Task: estimate the transition-state theory on optB88-vdW//r2SCAN+rVV10 (no better than guessing on published processes) result for the initial uptake of bis(cyclopentadienyl)dihydridomolybdenum after the inhibitor bis(dimethylamino)dimethylsilane (100 Pa; a layer with a one-molecule gap in each cell wherever it stays) on bare TiN(100) vs. amorphous Al₂O₃ (7.2 OH nm⁻²) (partial pressure of the precursor: 10 Pa) (remark: r2SCAN+rVV10 missed its lab check on sticking probabilities; first steps on ideal surfaces, not a film's selectivity; one patch of a glass that a learned potential made; the limits are for a further step that takes 1 s or no time; the slab has a lower form; this approach missed its lab check on selectivity; uptake on TiN(100) may be too high).
Answer: lower limit of log10 of the uptake rate on TiN(100) over that on Al₂O₃ at 150 °C 0.0 and upper end of the estimated range of log10 of the TiN(100)-to-Al₂O₃ uptake rate ratio at 150 °C 12.2